Simulation summary

At the r2SCAN level, Sc3Mg2Pd3 intermetallic [P63/mcm, No. 193] shows a minimum Mg–Mg interatomic distance of 2.75 angstrom and a shortest Sc–Pd distance of 2.76 angstrom.
According to r2SCAN, MgCoRhSi [F-43m] has a net spin moment of 0.00 Bohr magnetons per atom.
According to r2SCAN, RbTaSi3O9 [P-6c2, No. 188] has a m_e* of 3.40 m_e.
According to r2SCAN, Li2PdH4 (lithium palladium hydride) [I4/mmm, No. 139] has an in-plane electron effective mass m*_ab of 0.31 m_e and an electron effective mass m_e* along the c direction of 0.52 m_e.
According to r2SCAN, AgAuO2 (silver gold oxide) [I4122, No. 98] has a solar energy absorption of an opaque layer of 67 %, a visible light transmittance of a 10 nm film of 68 %, a hyperbolic bandwidth of 0.00 eV and an average interband ε₂ between 800 and 2500 nm of 15.
According to r2SCAN shifted to the HSE06 gap, GeSi3O8 [P3221] has a direct absorption edge (α = 1 μm⁻¹) of 7.62 eV, a theoretical energy difference ΔE (absorption onset minus band gap) of 0.65 eV, a direct absorption edge (α = 10 μm⁻¹) of 8.28 eV, an α_direct at λ = 589 nm of 0.00 per μm and a maximum theoretical PV efficiency for a 0.5-micrometer-thick absorber (direct absorption only) of 0.0 %.
According to r2SCAN, BaSr4Al5Sn intermetallic [P-6m2, No. 187] has a bulk modulus B_0 of 37 GPa.
According to r2SCAN, Y3CuGa3Si2 (yttrium copper gallium silicide) [P-62m, No. 189] has an yttrium 4d occupation number per atom of 2.2, a centre of gravity of the occupied Y 4d states with respect to the Fermi energy of -2.70 eV, a copper 3d occupation number per atom of 9.7, a centre of gravity of the occupied Cu 3d states with respect to the Fermi energy of -3.71 eV, a gallium 4s occupation number per atom of 1.1 and a centre of gravity of the occupied Ga 4s states with respect to the Fermi energy of -6.72 eV.
At the r2SCAN level, InSn3 intermetallic [P-6m2, No. 187] shows a resistivity–mean free path product along the worst axis of 9.04 ×10⁻¹⁶ Ω m².
At the r2SCAN level, YTiS3 (yttrium titanium sulfide) [P21/c, No. 14] shows a mean Bader basin volume V_Bader of Y of 14.4 Å³, a mean Bader basin volume V_Bader of Ti of 9.4 Å³ and a mean Bader basin volume V_Bader of S of 23.5 Å³.
At the r2SCAN level, PdAs3 (palladium arsenide) [Im-3, No. 204] shows an interband imaginary permittivity ε″ at 0.5 eV of 49, an interband imaginary permittivity ε″ at 0.75 eV of 30, an interband imaginary permittivity ε″ at 1 eV of 21, an interband imaginary permittivity ε″ at 1.25 eV of 20, an interband imaginary permittivity ε″ at 1.5 eV of 23 and an interband imaginary permittivity ε″ at 2 eV of 23.
At the r2SCAN level, PdPt3Al4 intermetallic [R3, No. 146] shows a C11 of 308 GPa, a C12 of 138 GPa, a C13 of 143 GPa, a C33 of 291 GPa, a C44 of 84.3 GPa and a C14 of 3.3 GPa.
According to r2SCAN, Zr2FeAs [P21/m] has a density of states at the Fermi level of 0.52 per eV per atom.
At the r2SCAN+rVV10 level, AuSbS2 [R-3m, No. 166] shows a formation energy relative to the convex hull of 138 meV/atom, a cohesion energy of 3.27 eV per atom, a ρ_calc of 6.07 g cm⁻³ and a ΔE_f with SOC of -0.064 eV per atom.
According to r2SCAN+U+rVV10, TlAgCoCl4 (thallium silver cobalt chloride) [I-4, No. 82] has a magnetic moment on the cobalt atom of 2.60 μ_B and a magnetic moment on the chlorine atom of 0.05 μ_B.
According to r2SCAN, Pd8Ga2B [C2/m] has a boron 2p occupation number per atom of 2.2 and a centre of gravity of the occupied B 2p states with respect to the Fermi energy of -4.45 eV.